amorphous oxide with a metal composition of In:Ga:Zn = 1:2:1, O atom (bonded to 2 In and 2 Ga; 3.42 Å from the defect) at an O vacancy (charge +2; the missing O was bonded to 1 In, 1 Ga and 2 Zn; nearest metals Ga at 2.5 Å, In at 2.6 Å, Zn at 2.6 Å, Zn at 3.4 Å and Ga at 3.5 Å) | DFT (r2SCAN) (remark: not checked against measurements; a learned potential made the glass; without the cell's charged background, about 0.2 eV higher per unit of positive charge; with the core hole its sign may differ) | O 1s binding energy shift in the initial-state approximation, relative to the O mean in the pristine film 0.15 eV | initial-state chemical shift of the O 1s XPS binding energy from the same atom's defect-free value -0.04 eV
Al(N(CH3)2)(Me-amd) adsorbed on Al/Cu-terminated θ-CuAl2(101), Me-amd: N,N'-dimethylacetamidinate | rev-vdW-DF2 | sum of net atomic Bader charges over the adsorbate 0.43 e | change in work function due to adsorption of one adsorbate per 1.88 nm² -1.09 eV | wavenumber of the stiffest harmonic adsorbate mode 3055 cm^-1
amorphous gallium-zinc oxide (5:1 Ga:Zn), Ga atom (bonded to 4 O; to 5 O without the defect; 3.86 Å from the defect) at interstitial H (charge -1; as a hydroxyl; nearest metals Ga at 2.4 Å, Ga at 2.5 Å, Ga at 2.8 Å, Ga at 3.0 Å and Ga at 3.2 Å) | LAK on r2SCAN geometries (remark: such values missed their lab check; a learned potential made the glass; metals trap two of the electrons; includes a lasting rearrangement of the glass) | quadrupole interaction constant C_Q of the ⁷¹Ga nucleus 37.8 MHz
the gas-phase protolysis Nb(CH3O)5 + HCl → Nb(CH3O)4Cl + CH3OH | transition-state theory with Eckart tunneling on r2SCAN-D4//ωB97X-D3(BJ) (remark: the same calculation in ωB97M-V missed its lab check on rates; overstated, as the saddle lies below the reactants) | log₁₀ of the second-order rate constant (cm³ molecule⁻¹ s⁻¹) in the infinite-pressure limit at 100 °C -10.0 | log₁₀ of the second-order rate constant (cm³ molecule⁻¹ s⁻¹) in the infinite-pressure limit at 200 °C -10.7 | log₁₀ of the second-order rate constant (cm³ molecule⁻¹ s⁻¹) in the infinite-pressure limit at 300 °C -11.2 | log₁₀ of the second-order rate constant (cm³ molecule⁻¹ s⁻¹) in the infinite-pressure limit at 400 °C -11.6
m-HfO2, Y-Mg pair (Y_{Hf}–Mg_{Hf}), charge 0, spin 1/2, about C1 symmetry, nucleus: O with 3 Hf at 2.06 to 2.12 Å, 2.56 Å from the atom with the most spin | hybrid DFT (HSE06) | integrated p spin density inside the atomic PAW sphere 0.041 electrons
Bi_Ta in a-Ta50Si20N30, mean of the per-site values | RPBE on r2SCAN geometries (remark: not checked against measurements; a learned potential made the glass; some hops differ from the host atom's; sites were chosen for an easy hop of the host's atom) | defect-pair binding energy with a neighbouring V_Ta (positive: attractive, negative: repulsive) 1.05 eV
amorphous indium-gallium oxide (3:1 In:Ga), O atom (bonded to 4 In at 2.06 to 2.24 Å), defect-free, melt-quenched sample 7 | r2SCAN with semicore states (remark: such values missed their lab check; a learned potential made the glass) | ¹⁷O quadrupole coupling constant (C_Q) -2.08 MHz
bare W(110) surface, C atom (in C5H13O2Si; bonded to 2 H and 2 C) of reacted Si(nPr)(OMe)3 (split into C5H13O2Si (on W) and CH3O (on W)), adsorption density 0.67 nm⁻² | RPBE ΔSCF on r2SCAN+rVV10 geometries (remark: not checked against measurements; other products may be lower; a charge-transfer final state, so the main line may lie higher) | core-level C 1s binding-energy shift (relative to C bonded to 2 H and 2 C in gaseous Si(nPr)(OMe)3, after adding the adsorbate-free surface's work function) -0.82 eV
zincblende GaP, Te-O pair (Te_{P}–O_{P}), charge +1, spin 1/2, about C1 symmetry, nucleus: O with 3 Ga at 1.95 to 2.02 Å, part of the defect, 2.93 Å from the atom with the most spin | PBEsol on HSE06 geometries (remark: this charge is never the stable one) | ¹⁷O Fermi contact term -194 MHz | ¹⁷O anisotropic HFCC A_aniso (A∥ = A_iso + 2A_aniso) -5.72 MHz | ¹⁷O quadrupole coupling constant 6.01 MHz | Voronoi spin population of the atom 0.097 electrons
Al2SiO5 (amorphous), one Ne atom, at one cell's bottleneck, in a ring of 4 Al, 2 Si and 6 O atoms, centred 1.86 Å from the nearest atom of the undisturbed glass, closest contact Ne to O 2.25 Å | rev-vdW-DF2 on r2SCAN+rVV10 geometries (remark: not checked against measurements; a learned potential made the glass) | bottleneck energy of the easiest permeation path through the glass, relative to the permeant in vacuum 1.82 eV | Ea for diffusion (highest transition state on the easiest route through the glass vs. the most stable site) 1.81 eV
SiH3SiH2SiH2* on Co/Si-terminated CoSi(100) with Si* preadsorbed at 13.7 nm⁻², surface cell area 1.17 nm² | optB88-vdW//rev-vdW-DF2 (remark: the same calculation in rev-vdW-DF2 missed its lab check on clean surfaces) | E_f (vs. SiH4(g), H2(g)) -1.03 eV
Si(100)-(2×1), with one F on each dimer atom, etch step (*Si)2SnF2 → the surface without it + SnF2(g) (SnF2 leaving; once the site has reacted with 1 F2; Sn in place of the reacting Si atom), 1.18 nm² cell | r2SCAN+rVV10 (remark: the saddle covers only a later part of the step; the saddle may be that of another motion) | Sn-Si distance at the TS (shorter of the two bonds cleaved) 3.86 angstrom | Sn-Si distance at the TS (longer of the two bonds cleaved) 4.86 angstrom